Computed values

| Crystal | Case | Functional | Remark | Result |
|---|---|---|---|---|
| zircon-type HfSiO4 | complex formed by N substituting for O and a Si antisite on the Hf site (N_{O}–Si_{Hf}), charge -1, atom: O with 2 Si at 1.64 to 1.74 Å and 1 Hf at 2.17 Å, 1.7 Å from the defect | PBEsol ΔSCF on r²SCAN geometries | such values missed their lab check | O 1s core-level shift relative to the perfect crystal 0.78 eV |
| Al2SiO5 on (0001) GaN | O atom (bonded to 1 Si at 1.56 Å and 1 Al at 1.73 Å with an angle of 163°; 3.3 Å from the defect's centre; 2.7 Å into the amorphous Al2SiO5 from the interface at the Ga face (0001) of GaN) at a Ga dangling bond (backed by three N) with added F (charge 0; 0.2 Å into the GaN from the interface at the Ga face (0001) of GaN) in a stack | r²SCAN ΔSCF on HSE06 geometries | atoms' shifts narrowly missed their lab check; one small model of the interface | O 1s BE shift vs. the same atom without the defect -0.23 eV |